Computed values

compound, symmetry, case, theory, remark, result
interstitial H near the a-HfO₂/a-InGaZn₄O₇ interface, -, "2.7 Å from interface 1 in a-HfO₂, bonded to 1 O for q = +1 and to 1 Ga + 1 Zn for q = -1", TASK, one site in one model; its depth differs with its charge; the same calculation in HSE06 missed its lab check, U_eff (q = 0) -4.70 eV
"substrate-free Hf₀.₅Zr₀.₅O₂ film with a thickness of 6 cation layers, cut parallel to the (001) plane of the polar Pca21 crystal", -, "slab with 3 H₂O taken up per side in a 26 Å² cell, c as the polar axis, Hf planes alternating with Zr planes, positive/negative faces defined as cut", r²SCAN+rVV10, "not checked against measurements; the film left that phase as it relaxed, and what it became depends on the search; some molecules are loosely bound and turn easily; sensitive to the arrangement of H", E_vac at the face with positive polarisation charge referenced to E_vac at the face with negative polarisation charge 0.30 eV
transition state of the gas-phase reaction Si(CH3)3(NHSi(CH3)3) + SiCl(OSiH3)3 → SiCl(CH3)3 + Si(CH3)3(NHSi(OSiH3)3), -, singlet path; second reactant: a molecular model of a chloride; surface modeled: silica, ωB97X-D3(BJ), -, interatomic distance R(Si-N) of the cleaving bond 2.19 Å; MBO of the breaking Si–N bond 0.51; interatomic distance R(Si-Cl) of the cleaving bond 3.07 Å; MBO of the breaking Si–Cl bond 0.12; distance between the Si and Cl atoms of the bond being made 2.28 Å; Mayer bond order of the developing silicon–chlorine bond 0.75
"amorphous WO₃ with an OH density of 4.1 nm⁻², as a model of native W oxide", -, "reaction Ru(tmm)(CO)3 → Ru(tmm)(CO)2* + CO (Ru(tmm)(CO)3 = tricarbonyl(trimethylenemethane)ruthenium) at a full inhibitor layer of (dimethylamino)trimethylsilane (bound by SiMe3(NMe2) + H* → SiC3H9* + C2H7N; 2.7 per nm²), less one molecule per cell,, lateral cell area: 1.46 nm²", r²SCAN+rVV10, an unconfirmed saddle; one patch of a glass that a learned potential made, Bader charge of the reacting O atom at the transition state -0.92 e; Bader charge of the reacting Ru atom at the transition state 0.88 e; Bader charge of the reacting C atom at the transition state 1.13 e
GaSb, F-43m, "C on Ga's site at the coherent twin boundary on (111), a rotation twin, charge +1", r²SCAN, not checked against measurements, "dopant segregation energy at the site closest to the fault plane, taken from the side of the polar fault with the lower dopant energy, negative values meaning segregation is favored 0.011 eV; minimum segregation energy over sites near the planar fault, for the side of the polar fault on which the defect has the lower energy, negative if bound to the fault -0.025 eV"
cassiterite (SnO₂), -, As dopant on a Sn site (AsSn), HSE, -, "nearest-neighbour distance dNN of As (neighbour: O), charge +1 1.88 Å; magnitude of the As displacement from its lattice site for defect charge +1 0.00 Å"
bare W(110) surface, -, "tetraisopropoxohafnium adsorbed on a full inhibitor layer of aniline (bound by aniline → C6H6N* + ½ H2; 2.0 per nm²), less one molecule per cell,, lateral cell area: 1.48 nm²", transition-state theory on optB88-vdW//r²SCAN+rVV10, not checked against measurements; with estimated vibrations, Arrhenius Ea for molecular desorption at 250 °C 3.09 eV; log10 of the molecular desorption rate constant in s⁻¹ at 150 °C -14.2; log10 of the molecular desorption rate constant in s⁻¹ at 250 °C -7.1; log10 of the molecular desorption rate constant in s⁻¹ at 350 °C -2.4
isolated neutral Mo–Cs atom pair, -, "unrestricted formalism, lowest electronic state obtained", scalar-relativistic r²SCAN, -, ⟨S²⟩(R = 1.4 Å) 3.76; ⟨S²⟩(R = 1.5 Å) 3.76; ⟨S²⟩(R = 1.6 Å) 3.76; ⟨S²⟩(R = 1.8 Å) 3.77; ⟨S²⟩(R = 2 Å) 3.78; ⟨S²⟩(R = 2.2 Å) 8.81